DFT results

crystal, symmetry, case, functional, remark, result, experiment
Co1 Fe1, -, "(010) film, ~8 Å thick ({110} of the parent cubic lattice)", PBE, -, "near-Fermi-level density of states (DOS, window half-width ≈ 0.2 eV) 0.928 states/eV per atom; spin polarization around the Fermi energy -67.07 %; highest spin moment of any atom 2.835 μB", -
β-cobalt(111) surface, -, film thickness 10.0 Å, LDA (VWN), doubtful: it includes the strain energy of another functional's geometry, surface energy 2.7 J/m^2, "Co (Fm-3m): mean surface energy 1.95 J/m² (solid-vapour, near melting point)"
orthorhombic Ge1 O8 Si2 Sn1, Pmmm, -, SevenNet-0 (machine-learned potential), doubtful: the cell and its end members may not have kept one structure, mixing energy relative to GeSiO4 and SnSiO4 in the Pmmm structure 12.09 meV/atom, -
orthorhombic Hf3 Nb1 O8, Pmm2, "neutral V_Hf center (site 1 of 2), 24-atom supercell, referenced to the pure elements", PBEsol, -, E_form 10.0 eV, -